Calculated properties

MoHgBa₂O₆ [Fm3̄m] was studied in PBEsol (remark: doubtful), where its harmonic mean of the directional hole effective masses equals 0.558 m0.